Simulation summary

Sr2MgZn, (110) film, ≈14-Å-thick layer with the outermost Zn substituted by Hg, indices in the ordered crystal's lattice basis; PBEsol; DOS near EF (about ±0.2 eV) 0.828 states/eV per atom
rhombohedral IrRhNi2Al4(11-20) surface (R-3m, no. 166), film 4.2 angstroms in thickness; r²SCAN; DOS near EF (about ±0.2 eV) 0.547 states/eV per atom
Fe (R-3m), (0001) surface, 3.9 Å film; AM05; DOS near EF (about ±0.2 eV) 1.931 states/eV per atom
Mn2B (I4/mcm), (100) surface, 10.0 Å film; PBEsol (remark: doubtful); DOS near EF (about ±0.2 eV) 0.837 states/eV per atom; spin polarisation near the Fermi level -14.28 %; highest spin moment of any atom 2.673 μ_B
monoclinic aluminum antimonide(010) surface (Cm, no. 8), film 9.6 angstroms in thickness; HISS; DOS near EF (about ±0.2 eV) 0.113 states/eV per atom
CaPdAgSi2 (I-4m2); r2SCAN+D3(BJ); DOS near EF (about ±0.2 eV) 0.411 states/eV per atom
Mg3Rh2Zn4 (C2/m); HSE06; DOS near EF (about ±0.2 eV) 0.273 states/eV per atom
Co2Hf3Si4 (C2/m), (110) surface, 14.2 Å film; PBEsol; DOS near EF (about ±0.2 eV) 0.639 states/eV per atom
Hf2Pd3Ag (P4mm); r²SCAN; DOS near EF (about ±0.2 eV) 0.341 states/eV per atom
V3Ni2 (I4/mmm), (001) surface, 9.5 Å film; r²SCAN; DOS near EF (about ±0.2 eV) 1.246 states/eV per atom
BaIr2Sn2 (P4/nmm), (100) surface, 4.5 Å film; r2SCAN+D3(BJ)-ATM; DOS near EF (about ±0.2 eV) 0.519 states/eV per atom
InAuZrTe3, (010) film, ≈8-Å-thick layer with the outermost In substituted by Tl, indices in the ordered crystal's lattice basis; PBEsol; DOS near EF (about ±0.2 eV) 0.142 states/eV per atom
ThCr2Si2-type ErFe2Ge2 (I4/mmm), (100) surface, 5.9 Å film; PBEsol (remark: doubtful); DOS near EF (about ±0.2 eV) 2.045 states/eV per atom; spin polarisation near the Fermi level 19.76 %; highest spin moment of any atom 2.534 μ_B
Cu2Sb-type manganese aluminum germanide(100) surface, film 3.8 angstroms in thickness; PBEsol; DOS near EF (about ±0.2 eV) 0.832 states/eV per atom; highest spin moment of any atom 2.854 μ_B
tetragonal La5SiTe4(110) surface (I4/m, no. 87), film 14.2 angstroms in thickness; TM; DOS near EF (about ±0.2 eV) 0.578 states/eV per atom
WSnS2Se2 (Cm), sheet, 3 layers; rVV10; DOS near EF (about ±0.2 eV) 0.324 states/eV per atom
cubic Pd2AgSn(110) surface (Fm-3m, no. 225), film 9.0 angstroms in thickness; r²SCAN; DOS near EF (about ±0.2 eV) 0.412 states/eV per atom
rhombohedral In5NP2Sb2 (R3m, no. 160); r²SCAN; DOS near EF (about ±0.2 eV) 0.092 states/eV per atom
ZrRhGa (P-62m), (10-10) surface, 18.7 Å film; PBEsol; DOS near EF (about ±0.2 eV) 0.648 states/eV per atom
tetragonal Pt4PdZn5(110) surface (P4/mmm, no. 123), film 4.0 angstroms in thickness; r2SCAN+SOC; DOS near EF (about ±0.2 eV) 0.349 states/eV per atom
hexagonal Mg2PtSn(0001) surface (P63/mmc, no. 194), film 16.9 angstroms in thickness; mTASK (remark: doubtful); DOS near EF (about ±0.2 eV) 0.227 states/eV per atom
tetragonal BaAuIn2Ge(100) surface (I4mm, no. 107), film 9.3 angstroms in thickness; r2SCAN+SOC; DOS near EF (about ±0.2 eV) 0.617 states/eV per atom
orthorhombic MnNi5(010) surface (Cmmm, no. 65), film 5.2 angstroms in thickness; LDA; DOS near EF (about ±0.2 eV) 1.548 states/eV per atom; spin polarisation near the Fermi level 0.24 %; highest spin moment of any atom 2.403 μ_B
hexagonal TaReSi(10-10) surface (P-62m, no. 189), film 11.8 angstroms in thickness; MS1; DOS near EF (about ±0.2 eV) 0.366 states/eV per atom